When CH3CH(CH3)NCH2 on the Ni/Si-terminated NiSi(010) surface (b < a < c setting) is calculated with detailed balance with unit sticking on optB88-vdW//rev-vdW-DF2 (remark: the same calculation in rev-vdW-DF2 missed its lab check on binding energies), the log10 k_des (s⁻¹) at 200 °C is -7.8, the log10 k_des (s⁻¹) at 300 °C is -3.3 and the log10 k_des (s⁻¹) at 400 °C is -0.2.
We ran DD-RSH-CAM on a Sb substitutional on Al (Sb(Al)) in α-Al2O3 (remark: the host's gap may be too wide) and found that its charge-state transition level (0/2+) referenced to the VBM is 5.65 eV, its charge-state transition level (0/2+) under the CBM is 4.33 eV, its charge-state transition level (4-/2-) referenced to the VBM is 9.06 eV and its charge-state transition level (4-/2-) under the CBM is 0.92 eV.
When a two-atom system of uncharged Cu and In in free space (for the lowest-energy unrestricted determinant found) is calculated with scalar-relativistic CCSD(T) (remark: unlike r2SCAN's), the N_α − N_β at R = 1.5 Å is 0.00.
We ran rev-vdW-DF2 on an ordered monolayer of the sulfonic acid C18H38O3S (R-SO3H → RSO3* + ½ H2, R = octadecyl) on (0001) face of bare ruthenium (3.17 molecules/nm², 1 per cell) and found that its tail gauche bond count is 0 per cell, its avg. no. of bonds to substrate is 3 per molecule and its mean molecule–substrate oxygen–ruthenium bond distance is 2.22 angstrom.
We ran r2SCAN + T-matrix and Boltzmann transport on Ni on Si's site in 3C-SiC in F-43m (charge -1, 3 unpaired electrons, no free-carrier scattering, 1e20 defects/cm³) (remark: this method missed its lab check on dopants that give free carriers; the defect's scattering is probably a little low; leaves out scattering by the defect's spin or reorientation) and found that its average phonon-defect scattering rate at 2 THz is 0.15 ns⁻¹, its average phonon-defect scattering rate at 3 THz is 1.1 ns⁻¹, its average phonon-defect scattering rate at 4 THz is 6.3 ns⁻¹, its average phonon-defect scattering rate at 6 THz is 290 ns⁻¹, its average phonon-defect scattering rate at 8 THz is 88 ns⁻¹ and its average phonon-defect scattering rate at 12 THz is 83 ns⁻¹.
When an O atom (bonded to 3 In and 1 Zn; 3.48 Å from the defect) at an O vacancy holding one H (charge -1; as H on metal; the missing O was bonded to 2 In and 1 Ga; nearest metals Ga at 1.5 Å, In at 1.7 Å, In at 2.3 Å, Ga at 3.8 Å and In at 3.9 Å) in amorphous 2:1:1 indium-gallium-zinc oxide is calculated with HSE06 on r2SCAN geometries (remark: such values missed their lab check; a learned potential made the glass; metals trap two of the electrons, and in HSE06 such forms are almost never as stable as charge +1), the ¹⁷O quadrupole coupling C_Q (eQV_zz/h) is -2.24 MHz.
When the gas-phase reaction In(OiPr) → InH + Me2CO is calculated with r2SCAN-D4//ωB97M-V (remark: not checked against measurements; the saddle lies below the separated products), the single-step barrier height in enthalpy at 298 K is 103.8 kJ/mol.
When m-HfO2 (P21/c) with Zr on 75% of cation sites, arranged so the dopants fill neighbouring cation planes in turn, the planes normal to the polar phase's b axis (supercell of Zr24Hf8O64, σ_ij = 0 for all components) is calculated with r2SCAN+rVV10, the effective coordination number of Zr is 6.7, the mean bond length around Zr is 2.141 angstrom, the effective coordination number of Hf is 6.7, the mean bond length around Hf is 2.130 angstrom, the effective coordination number of O is 3.4 and the mean bond length around O is 2.139 angstrom.
We ran r2SCAN+rVV10 on the reaction Te (adatom) + Si (top layer) → Te (top layer) + Si (adatom) (an adatom's exchange into the top layer) on bare Si(001)-(2×1) surface, biaxial strain +1.5% (2.44 nm² simulation cell) (remark: a bare dimer is flat rather than buckled in some state; on this stretched face a flat dimer may be lower) and found that its change in zero-point energy on reaction is -0.03 eV.
When a surface Co atom (bonded to 9 Co, and to O and C of the adsorbate; 0.1 Å above the adsorbate-free surface's top heavy atom; one of 2 alike) beside the adsorbed product of the step Ru(dmbd)(CO)3 → Ru(dmbd)(CO)2* + CO* (dmbd = 2,3-dimethylbutadiene) on clean (0001) surface of cobalt (surface coverage 1.19 nm⁻²) is calculated with r2SCAN on r2SCAN+rVV10 geometries (remark: the product may have lower forms), the Co Bader charge (ground state) is 0.18 e, the final-state Bader charge of Co, including the core-hole charge is 0.06 e, the local spin magnetic moment on Co in the ground state is 1.77 Bohr magnetons and the local spin magnetic moment on Co in the core-hole state is 0.49 Bohr magnetons.
When gaseous GaF3(PMe3) (name: trifluoro(trimethylphosphine)gallium) is calculated with ωB97X-D3(BJ), the charge on the Ga atom from Hirshfeld population analysis (HPA) is 0.51 e, the net charge on each F atom from Hirshfeld population analysis is -0.34 e and the Hirshfeld charge on the trimethylphosphine ligand is 0.51 e.
When gaseous SbH (name: antimony monohydride) is calculated with ωB97X-D3(BJ), the charge on the Sb atom from Hirshfeld population analysis (HPA) is 0.07 e, the charge on the H atom from Hirshfeld population analysis (HPA) is -0.07 e, the Hirshfeld atomic spin population of antimony is 1.96 and the Hirshfeld atomic spin population of hydrogen is 0.04.
We ran RPBE at r2SCAN's lattice on a N–H defect pair (N(C)–H(i)) in diamond (C) (charge 0, C3v symmetry, local vibrational mode: the 2nd highest of 2, a bend or wag of H across its bonds to C and N, 2-fold degenerate) and found that its mode frequency (harmonic) is 1416 1/cm.
We ran ωB97M(2)//PBE0-D3(BJ) on the gas-phase reaction TaF5(NMe3) → TaF5 + NMe3 (remark: not checked against measurements) and found that its BDE_298 is 146.2 kJ/mol.
When the reaction Ir(hfac)(CO)2* + H* → Ir(CO)2* + Hhfac* on Ir(111) (Hhfac: hexafluoroacetylacetone (enol), hfac: hexafluoroacetylacetonate) is calculated with r2SCAN+rVV10//rev-vdW-DF2 (remark: the same calculation in rev-vdW-DF2 missed its lab check; the saddle is only one stage's, and another may be higher; DFT didn't follow the whole path), the ΔE‡ from the separately adsorbed reactants is 1.12 eV.
We ran PBEsol on rescaled r2SCAN geometries on cleavage fracture on (100) planes in TiO2 in P4_2/mnm (rutile form, two oxygen-terminated surfaces, layer spacing at the cut 0.50 Å before cleavage) (remark: not checked against measurements) and found that its relaxed work of separation W_sep in the 1×1 surface cell (both surfaces combined) is 1.641 J/m², its sum of the unrelaxed surface energies of the two cleavage faces (γ_1 + γ_2) is 3.24 J/m² and its rigid-block cohesive strength estimated at the separation of maximum traction in r2SCAN is 25.7 GPa.
When a neutral C atom on P's site in clean GaP(001)-2×4 with mixed dimers (2.36 nm² cell) is calculated with RPBE//r2SCAN+rVV10 (remark: r2SCAN+rVV10 missed its lab check), the segregation energy from the seventh atomic layer to the third atomic layer (negative if favourable) is 0.06 eV and the segregation energy from the seventh atomic layer to the fifth atomic layer (negative if favourable) is -0.08 eV.
We ran DD-PBE0 on the N_O defect in amorphous InGaZnO4 with a low mass density of 4.75 g cm⁻³ (where the host O had one 1.82 Å bond to Ga and two bonds to In of 2.06 and 2.11 Å) (remark: a learned potential made the glass; not checked against measurements, and a related check on crystals missed; one site in one model) and found that its charge-state transition level (1-/1+) under the CBM is 1.33 eV and its charge-state transition level (1-/1+) referenced to the VBM is 2.94 eV.
When the gas-phase reaction HfI2⁻ → HfI + I⁻ is calculated with ωB97M-V//ωB97X-D3(BJ) (remark: not checked against measurements), the fragmentation energy at 0 K is 2.27 eV.
We ran B2GP-PLYP-D3(BJ)//ωB97X-D3(BJ) on the gas-phase dissociative ionization e⁻ + Si(allyl)(OMe)3 → Si(allyl)(OMe)2⁺ (rearranged) + OCH3 + 2 e⁻ (remark: not checked against measurements) and found that its thermochemical onset at 0 K is 11.07 eV.
We ran LAK on r2SCAN geometries on an In atom (bonded to 6 O; 3.52 Å from the defect) at interstitial H (charge -1; as a hydroxyl; nearest metals Zn at 2.4 Å, Ga at 2.5 Å, Zn at 3.0 Å, In at 3.2 Å and Ga at 3.3 Å) in amorphous In-Ga-Zn oxide (In:Ga:Zn = 4:2:3) (remark: such values missed their lab check, which had only other elements; a learned potential made the glass; it may ionize in a larger cell; metals trap two of the electrons, and in HSE06 such forms are almost never as stable as charge +1; includes a lasting rearrangement of the glass) and found that its ¹¹⁵In quadrupole coupling C_Q (eQV_zz/h) is -340 MHz.
We ran r2SCAN on HSE06 geometries on a Ti substitutional on Hf (Ti(Hf)) in ordered Hf0.5Zr0.5O2 in Pc (polar orthorhombic phase, Hf and Zr in alternate (001) planes, charge +2, spin 1, about C1 symmetry, nucleus: Zr with 7 O at 2.10 to 2.23 Å, 2.19 Å from the atom with the most spin) (remark: hardly checked against measurements for such a metal; a lower, rearranged state exists; the isotropic part lacks core polarization; in a test radical the isotropic part was over 25% off the all-electron value) and found that its ⁹¹Zr anisotropic hyperfine coupling constant b (A∥ = a + 2b) is 0.27 MHz.
When Al/Ir-terminated IrAl(110) with one Al atom 2.2 Å below the surface replaced by Sb is calculated with r2SCAN+rVV10 on rescaled rev-vdW-DF2 geometries (remark: the same calculation in rev-vdW-DF2 missed its lab check on pure metals), the substitution energy E_sub with SbH3 gas minus 3/2 H2 as the Sb reservoir and solid Al as the Al reservoir is 1.85 eV and the energy change on moving the impurity to this site from an equivalent site 4.4 Å below the surface is -0.80 eV.
When an F atom (in C5H2F5O2; bonded to C, and to Ti of the surface) of reacted hexafluoroacetylacetone (enol) (split into C5H2F5O2 (on Ti) and F (on Ti)) on bare TiN(100) (coverage 0.86 per nm²) is calculated with RPBE ΔSCF on r2SCAN+rVV10 geometries (remark: its lab check passed, but had no case like this; other products may be lower), the F 1s XPS peak position on a Fermi-referenced binding-energy scale calibrated with one measured line is 687.81 eV.